When ScTiCoRh (P4mm) is calculated with r2SCAN meta-GGA, the interband ε2 (3 eV) is 19 and the interband ε2 (5 eV) is 11.

When tetragonal tantalum disilicide (TaSi2) (I4/mmm) is calculated with r2SCAN meta-GGA, the interband ε2 (0.5 eV) is 5.6, the interband ε2 (0.75 eV) is 12, the interband ε2 (1 eV) is 15, the interband ε2 (1.25 eV) is 18, the interband ε2 (1.5 eV) is 18 and the interband ε2 (2 eV) is 20.

When cubic Ra2ScIrO6 (Fm-3m) is calculated with r2SCAN meta-GGA, the interband ε2 (0.5 eV) is 3.5, the interband ε2 (0.75 eV) is 0.51, the interband ε2 (1 eV) is 0.09, the interband ε2 (1.25 eV) is 0.01, the interband ε2 (1.5 eV) is 0.03 and the interband ε2 (2 eV) is 2.7.

When Ba2InZrO6 (P4/mmm) is calculated with r2SCAN meta-GGA, the interband ε2 (0.5 eV) is 8.5, the interband ε2 (0.75 eV) is 4.3, the interband ε2 (1 eV) is 2.6, the interband ε2 (1.25 eV) is 2.2, the interband ε2 (1.5 eV) is 1.0 and the interband ε2 (2 eV) is 0.09.

When rhombohedral Ti2CSe (R3m) is calculated with r2SCAN meta-GGA, the interband ε2 (3 eV) is 14 and the interband ε2 (5 eV) is 11.

We ran r2SCAN meta-GGA on orthorhombic LaCu3Si (Cmcm) and found that its interband ε2 (0.5 eV) is 73, its interband ε2 (0.75 eV) is 49, its interband ε2 (1 eV) is 41, its interband ε2 (1.25 eV) is 33, its interband ε2 (1.5 eV) is 25 and its interband ε2 (2 eV) is 11.

When Y2AuSi (P21/m) is calculated with r2SCAN meta-GGA, the interband ε2 (3 eV) is 8.0 and the interband ε2 (5 eV) is 8.6.

When tetragonal ErIr2Si2 (I4/mmm) is calculated with r2SCAN meta-GGA, the interband ε2 (0.5 eV) is 20, the interband ε2 (0.75 eV) is 22, the interband ε2 (1 eV) is 22, the interband ε2 (1.25 eV) is 26, the interband ε2 (1.5 eV) is 18 and the interband ε2 (2 eV) is 15.